Within r2SCAN, a Ga atom (neighbours O at 1.84, 1.87, 1.88 and 1.92 Å; nearest metal Ga at 2.82 Å; 2.29 Å from the defect) at an O vacancy (charge +2; the missing O was bonded to 1 Ga and 3 Zn; nearest metals Ga at 2.3 Å, Zn at 2.6 Å, Zn at 3.1 Å, Zn at 3.5 Å and Ga at 3.6 Å) in a-InGaZnO₄ (low density, 5.53 g/cc) (remark: not checked against measurements; a learned potential made the glass; without the cell's charged background, about 0.2 eV higher per unit of positive charge; with the core hole its sign may differ) is found to have an initial-state Ga 1s core-level binding energy shift relative to the Ga average in the defect-free film of 0.77 eV and an initial-state gallium 1s core-electron binding energy minus that of the same atom without the defect of 0.61 eV. Within DD-r2SCAN, P on the O site in alpha-quartz silicon dioxide in P3₂21, No. 154 (in its lowest form at each charge) (remark: not checked against measurements) is found to have a V_rel (q = -1, EF = VBM) of 31.2 Å3, a relaxation volume for q = -1, EF at the CBM of 10.5 Å3, a strain derivative of the defect formation energy, dE_f/dε, for biaxial tension in the (001) plane, q = -1, EF at the VBM of -141 meV/%, a strain derivative of the defect formation energy for uniaxial stress along [100] (tensile strain positive), charge state -1, EF at the VBM, minimum over defect orientations of -87 meV/% and a maximum strain derivative of the defect formation energy over orientations, uniaxial tension along [100], charge state -1, Fermi level at the VBM of -46 meV/%. the surface reaction Al(N(CH₃)₂)(CH₃)₂(ads) → Al(CH₃)₂(ads) + N(CH₃)₂(ads) on Al₃Sc(111), Al/Sc-terminated was studied in r2SCAN+rVV10//rev-vdW-DF2 (remark: the same calculation in rev-vdW-DF2 missed its lab check), where its forward activation barrier from the adsorbed reactant equals 0.63 eV and its TS energy vs. gas-phase reactant equals -1.14 eV. A Cl atom (bonded to Hf, and to Hf of the surface; one of 2 alike) of intact adsorbed HfCl4 on clean m-HfO₂(-111) (coverage 0.76 per nm²) was studied in HSE06 ΔSCF on r2SCAN+rVV10 geometries (remark: its lab check passed, but had no case like this; partly dissociated, with a bond stretched by over 18%), where its binding energy Eb of the chlorine 2p3/2 level with respect to the vacuum level of the surface without adsorbates (calibrated to one measured line) equals 203.81 eV. Bis(tert-butylimido)bis(dimethylamido)molybdenum adsorbed on a full inhibitor layer of bis(dimethylamino)dimethylsilane (bound by SiMe2(NMe2)2 + H* → SiC4H12N* + C2H7N; 1.8 per nm²) on amorphous Al₂O₃ film surface with an areal OH density of 7.2/nm² (1.11 nm² cell, gas at 10 Pa) was studied in transition-state theory on ωB97M-V//r2SCAN+rVV10 (remark: not checked against measurements; crowded by its periodic images; one patch of a glass that a learned potential made; the slab has a lower form; with estimated vibrations), where its base-10 logarithm of the equilibrium fractional coverage of the intact adsorbate at 250 °C, without reactions equals -8.7. one He atom on free-standing pristine monolayer 1T-PtSe2 (at the transition state for passing through) was studied in r2SCAN+rVV10 (remark: bonds of the sheet break open), where its harmonic wavenumber ν̃ of the highest-frequency guest mode (rigid membrane) equals 782 cm-1, its ω_harm of the guest (2nd highest mode, fixed sheet) equals 705 cm-1 and its magnitude of the imaginary frequency along the path for a fixed sheet equals 285 cm-1. Within HSE06-D3(BJ)//r2SCAN+rVV10, the etch step CH3F(g) → CH3 (on 1 O) + F (on 1 Mg) (CH3F breaking its C-F bond) on bare MgO(100) (1.41 nm² cell) (remark: not checked against measurements) is found to have an E_ads = E(surface + reactant) − E(surface) − E(reactant) of -0.39 eV and a reaction energy from separated reactants to product of -0.36 eV. An O atom (bonded to 2 Al at 1.70 to 1.81 Å with an angle of 156°; 4.7 Å from the defect's centre; 3.7 Å into the amorphous Al2O3 from the interface) at an O vacancy (charge 0; 5.2 Å into the amorphous Al2O3 from the interface) in a stack of non-crystalline Al₂O₃ layer over a non-crystalline InGa₃Zn₂O₈ underlayer was studied in r2SCAN ΔSCF on HSE06 geometries (remark: atoms' shifts narrowly missed their lab check; one small model of the interface; includes this model's interface dipole), where its EB − ⟨EB⟩ for O 1s (average taken inside the amorphous InGa₃Zn₂O₈ without the defect) equals -1.26 eV. Within r2SCAN+rVV10//rev-vdW-DF2, SiI₂CH₂CHCH₂ adsorbed on the Si-terminated NiSi₂(111) surface (remark: the same calculation in rev-vdW-DF2 missed its lab check) is found to have a formation energy (gas-phase reference states: CH₄, SiH₄, HI, H₂) of -0.17 eV. Within optB88-vdW//rev-vdW-DF2, the dissociation of adsorbed C₂H₅ into adsorbed C₂H₄ and H on Mo(321) (remark: the same calculation in rev-vdW-DF2 missed its lab check) is found to have a forward activation barrier from the adsorbed reactant of 0.22 eV. Within harmonic transition-state theory on optB88-vdW//rev-vdW-DF2, the dissociation of adsorbed AlF₂ into adsorbed AlF and F on Rh(111) (remark: the same calculation in rev-vdW-DF2 missed its lab check on barriers) is found to have a log10 of the forward rate coefficient in s⁻¹ at 200 °C of -0.5, a log10 of the forward rate coefficient in s⁻¹ at 300 °C of 1.8, a log10 of the forward rate coefficient in s⁻¹ at 400 °C of 3.4 and a log10 of the backward rate constant in site⁻¹ s⁻¹ at 300 °C and unit coverages of 11.5. Within r2SCAN, the N_O defect in a-In-Zn-O (In/Zn = 5/1) (charge +1, as N bonded to an O, with O bonded to In at 2.11 Å, In at 2.55 Å, In at 2.59 Å, and N bonded to Zn at 2.00 Å, In at 2.15 Å, In at 2.21 Å) (remark: a learned potential made the glass) is found to have an O–N distance of 1.501 Å, a highest harmonic frequency from a partial Hessian of the defect atoms only of 830 cm-1, a Bader charge of that O of -0.86 e and a Bader charge of that N of -0.91 e. Within PBEsol, a single Cu adatom on W(110) with Pt in a quarter of its top layer (remark: the same calculation in r2SCAN+rVV10 missed its lab check on metal adatoms; the added element's arrangement is assumed) is found to have an Ead, free-atom reference (negative for exothermic adsorption) of -3.833 eV. Mo on Ga's site in GaAl7N8 in Cm (an ordered alloy) was studied in r2SCAN with HSE06 band edges, where its most positive stable charge equals 3 e. BaZrO₃ perovskite (stress-free, space group I4/mcm, pseudocubic axes a ≤ b ≤ c) was studied in r2SCAN+rVV10 (remark: not checked against measurements; its symmetry isn't settled), where its average inter-octahedral bond angle at the shared anions equals 176.5 deg. The reaction SiH3Cl(g) → SiH2Cl* + H* (dissociative adsorption) at two neighbouring rebonded atoms at a step's foot (bare Si and bare Si) on clean stepped Si(001)-2×1 with rebonded SB steps (4.73 nm² cell) was studied in RPBE//r2SCAN+rVV10 (remark: r2SCAN+rVV10 missed its lab check on barriers; the steps were kept buckled, though a level form with spins is lower in some methods), where its activation barrier relative to the adsorbed state equals 0.13 eV, its TS energy vs. separated reactants equals 0.22 eV and its overall energy barrier (largest rise from any state to a later one) equals 0.22 eV. A Si-on-Hf antisite in hafnon (hafnium orthosilicate) (charge +2, spin 1, about C1 symmetry, nucleus: Si with 4 O at 1.57 to 1.67 Å, 3.29 Å from the atom with the most spin) was studied in HSE06 (remark: a lower, rearranged state exists; the isotropic part lacks core polarization), where its ²⁹Si principal hyperfine coupling constant (smallest in magnitude) equals 13.5 MHz, its ²⁹Si A-tensor principal component of second-largest magnitude equals 14.2 MHz and its largest-magnitude principal value of the ²⁹Si hyperfine tensor equals 15.0 MHz. gaseous MgBr(OH)⁻ (doublet, anion of: bromo(hydroxo)magnesium) was studied in ωB97X-D3(BJ), where its harmonic vibrational frequency of mode 1 of 6 (ascending order) equals 116 cm-1, its harmonic vibrational frequency of mode 2 of 6 (ascending order) equals 274 cm-1, its harmonic vibrational frequency of mode 3 of 6 (ascending order) equals 285 cm-1, its harmonic vibrational frequency of mode 4 of 6 (ascending order) equals 496 cm-1, its harmonic vibrational frequency of mode 5 of 6 (ascending order) equals 621 cm-1 and its harmonic vibrational frequency of mode 6 of 6 (ascending order) equals 3917 cm-1. the gas-phase abstraction SiHCl3 + H → SiHCl2 + HCl was studied in transition-state theory with Eckart tunneling on ωB97M-V//ωB97X-D3(BJ), where its high-pressure-limit log₁₀(reaction efficiency per collision) at 100 °C equals -13.1, its high-pressure-limit log₁₀(reaction efficiency per collision) at 200 °C equals -10.8, its high-pressure-limit log₁₀(reaction efficiency per collision) at 300 °C equals -9.2 and its high-pressure-limit log₁₀(reaction efficiency per collision) at 400 °C equals -8.2. Within optB88-vdW//rev-vdW-DF2, the reaction CH3C(O)2CHC(CH3)O* → CH3C(CH)O* + CH3C(O)O* on Ru(0001) (remark: not checked against measurements) is found to have a reaction energy with each species adsorbed separately of -1.13 eV. Within PBE0-D3(BJ)//ωB97X-D3(BJ), gaseous TaF4(SMe) (name: tetrafluoro(methanethiolato)tantalum) (remark: not checked against measurements) is found to have a first vertical ionization energy of 10.15 eV, an adiabatic ionization energy of 9.20 eV, a VEA of 0.90 eV, an EA (adiabatic) of 1.34 eV and an anion vertical electron detachment energy (VEDE) of 1.92 eV. L12 Rh₃Sc was studied in RPBE + Boltzmann transport with electron-phonon scattering (remark: the same calculation in r2SCAN missed its lab check), where its resistivity due to electron-phonon scattering at 295 K equals 16.2 μΩ-cm and its carrier mean free path of the electrons at 295 K, as the ρλ product over the electron-phonon resistivity equals 4.69 nm. the reaction HCl* + O* → OH* + Cl* on Si-terminated hexagonal MoSi2(10-11) was studied in rev-vdW-DF2 (remark: this method missed its lab check), where its Ea relative to separately adsorbed reactants equals 0.25 eV. Within harmonic transition-state theory on rev-vdW-DF2, the reaction Ni(iPr-amd)2* → Ni(iPr-amd)* + iPr-amd* on Al/Ni-terminated NiAl(110) precovered with 0.6 iPr-amd per nm² (1.64 nm² cell, iPr-amd: N,N'-diisopropylacetamidinate) (remark: this method missed its lab check on clean surfaces' barriers; the barrier may be far too high, as the top wasn't joined to the reactant; any barrier to entering the layer is left out; no saddle, as the path falls straight to the products; may be too fast, as any rise to the separated fragments isn't counted) is found to have a log10 of the reactive sticking probability at 300 °C, assuming no blocking by the layer of -3.5.